Calculated properties

LaBaO2Br (space group I4mm)
functional: r2SCAN
remark: doubtful: two programs disagree under PBEsol
mean distance from the Ba site to its 4 nearest neighbours: 2.549 Å